DFT results

compound & symmetry & case & method & remark & result & experiment \\
\hline
VMoAs$_{4}$ & Cm & - & r²SCAN & - & electronic density of states near the Fermi level (within about 0.4 eV) 0.429 states/eV per atom & - \\
RuAgO$_{4}$ & C2/c & Co on the Ru site (CoRu), substitution level 1/4 & GGA-PBEsol & - & electronic density of states near the Fermi level (within about 0.4 eV) 0.444 states/eV per atom & - \\
UPS & P4/nmm & - & r²SCAN & - & electronic density of states near the Fermi level (within about 0.4 eV) 0.894 states/eV per atom; spin polarization ratio near the Fermi energy 73.69 %; highest spin magnetic moment among all atomic sites 2.207 Bohr magnetons & ordered moment = 1.6 μB (ZrSiS type, for U) \\
NbW$_{3}$Se$_{4}$Te$_{4}$ & Pm & neutral Te-site vacancy (VTe) (site 2 of 4), cell size N$_{atoms}$ = 24 & rVV10 & - & electronic density of states near the Fermi level (within about 0.4 eV) 0.484 states/eV per atom & - \\
PdSe & P42/m & Ge substituting for Se, 1 in 16 & r2SCAN+SOC & - & electronic density of states near the Fermi level (within about 0.4 eV) 0.302 states/eV per atom & - \\
α′-Ag$_{3}$In & Pm-3m & Si on the In site (SiIn), substitution level 1/8 & HSE & doubtful & electronic density of states near the Fermi level (within about 0.4 eV) 0.288 states/eV per atom & - \\
Mg3La4 & Cmmm & neutral Mg vacancy (site 1 of 2), 28-atom cell & rMS-RPBEl & - & electronic density of states near the Fermi level (within about 0.4 eV) 1.340 states/eV per atom & - \\
La$_{2}$Au$_{4}$Ga$_{3}$Sb & P-4m2 & - & r²SCAN & - & electronic density of states near the Fermi level (within about 0.4 eV) 0.462 states/eV per atom & - \\
diiron silicide & P-3m1 & Sb on the Si site (SbSi), with 16.7% antimony & GGA-PBEsol & - & electronic density of states near the Fermi level (within about 0.4 eV) 0.722 states/eV per atom; spin polarization ratio near the Fermi energy 17.82 %; net magnetic moment of the simulation cell (spin only) 13.14 Bohr magnetons; highest spin magnetic moment among all atomic sites 2.621 Bohr magnetons & - \\
Ca$_{2}$Ir$_{4}$ZnGa$_{3}$ & P-4m2 & neutral Ir antisite on the Zn site (IrZn), cell size N$_{atoms}$ = 40 & HSE & - & electronic density of states near the Fermi level (within about 0.4 eV) 0.301 states/eV per atom & - \\
BaCrS$_{3}$ & P6$_{3}$/mmc & vanadium on the Cr site, substitution level 1/6 & r²SCAN & - & electronic density of states near the Fermi level (within about 0.4 eV) 0.571 states/eV per atom; spin polarization ratio near the Fermi energy 55.72 %; net magnetic moment of the simulation cell (spin only) 11.26 Bohr magnetons; highest spin magnetic moment among all atomic sites 2.373 Bohr magnetons & - \\
Ti$_{4}$CrN$_{5}$ & R-3m & - & GGA-PBEsol & - & electronic density of states near the Fermi level (within about 0.4 eV) 0.443 states/eV per atom; spin polarization ratio near the Fermi energy 3.37 %; G$_{Hill}$ 192.9 GPa; E$_{Hill}$ 475.6 GPa; C11 557.9 GPa; C12 164.8 GPa & - \\
TiMo$_{3}$S$_{2}$Se$_{6}$ & Cm & - & HSE06+D3(BJ) & - & electronic density of states near the Fermi level (within about 0.4 eV) 0.161 states/eV per atom & - \\
AgSn$_{2}$ & I4/mmm & Pb on the Sn site (PbSn), substitution level 1/18 & HSE & - & electronic density of states near the Fermi level (within about 0.4 eV) 0.358 states/eV per atom & - \\
Re3SnS4Te4 & R3m & Bi substituting for Te (next to 2 Re and 1 Sn), 1 in 16 & r²SCAN & - & electronic density of states near the Fermi level (within about 0.4 eV) 0.406 states/eV per atom & - \\
Sr$_{2}$MgAu$_{3}$Al$_{4}$ & C222 & Tl on the Al site (TlAl) (site 1 of 3), substitution level 1/12 & HSE & - & electronic density of states near the Fermi level (within about 0.4 eV) 0.411 states/eV per atom & - \\
TaW$_{3}$Se$_{7}$Te & P3m1 & neutral Se-site vacancy (VSe) (site 6 of 7), cell size N$_{atoms}$ = 48 & HSE & - & electronic density of states near the Fermi level (within about 0.4 eV) 0.207 states/eV per atom & - \\
AuInBi & P3m1 & - & DFT-LDA & - & electronic density of states near the Fermi level (within about 0.4 eV) 0.405 states/eV per atom & - \\
GeSi4C2 & Cm & neutral H interstitial, 42-atom cell & r²SCAN & - & electronic density of states near the Fermi level (within about 0.4 eV) 0.124 states/eV per atom & - \\
La$_{6}$SnBi & P4/mmm & - & r2SCAN+SOC & - & electronic density of states near the Fermi level (within about 0.4 eV) 1.187 states/eV per atom & - \\
TiCrC & R3m & neutral C-site vacancy (VC), cell size N$_{atoms}$ = 36 & HSE & - & electronic density of states near the Fermi level (within about 0.4 eV) 0.500 states/eV per atom & - \\
TiPtSe$_{3}$Te & P3m1 & neutral Se antisite on the Te site (SeTe), cell size N$_{atoms}$ = 24 & HSE06+D3(BJ) & - & electronic density of states near the Fermi level (within about 0.4 eV) 0.236 states/eV per atom & - \\
HfTa$_{7}$C$_{8}$ & P2/m & neutral Hf antisite on the Ta site (HfTa) (site 1 of 5), cell size N$_{atoms}$ = 32 & HSE & - & electronic density of states near the Fermi level (within about 0.4 eV) 0.249 states/eV per atom & - \\
Au$_{5}$In & R32 & Sn on the In site (SnIn), substitution level 1/4 & r²SCAN & doubtful & electronic density of states near the Fermi level (within about 0.4 eV) 0.324 states/eV per atom & - \\
TaIrCo & P6$_{3}$/mmc & Nb on the Ta site (NbTa), with 25% niobium & GGA-PBEsol & - & electronic density of states near the Fermi level (within about 0.4 eV) 0.685 states/eV per atom & - \\
PdCo3SiGe3 & Cm & In substituting for Pd, 1 in 4 & HSE & - & electronic density of states near the Fermi level (within about 0.4 eV) 0.272 states/eV per atom & - \\
B20 nickel monosilicide & P2$_{1}$3 & Bi on the Si site (BiSi), substitution level 1/16 & r2SCAN+SOC & - & electronic density of states near the Fermi level (within about 0.4 eV) 0.322 states/eV per atom & - \\
ZrRuAl & Cmcm & neutral Ru-site vacancy (VRu), cell size N$_{atoms}$ = 36 & r²SCAN & - & electronic density of states near the Fermi level (within about 0.4 eV) 0.579 states/eV per atom & - \\
Ti$_{6}$PtNiSi$_{8}$ & Pm & - & r²SCAN & - & electronic density of states near the Fermi level (within about 0.4 eV) 0.561 states/eV per atom & - \\
B2 nickel monoaluminide & Pm-3m & - & r2SCAN+SOC & - & electronic density of states near the Fermi level (within about 0.4 eV) 0.434 states/eV per atom & - \\
Ga$_{2}$Al & P4/mmm & Cd on the Ga site (CdGa), substitution level 1/36 & r2SCAN+rVV10 & - & electronic density of states near the Fermi level (within about 0.4 eV) 0.357 states/eV per atom & - \\
Ti$_{2}$CoCuAl$_{4}$ & R-3m & neutral Cu antisite on the Ti site (CuTi), cell size N$_{atoms}$ = 32 & r2SCAN+rVV10 & - & electronic density of states near the Fermi level (within about 0.4 eV) 0.624 states/eV per atom & - \\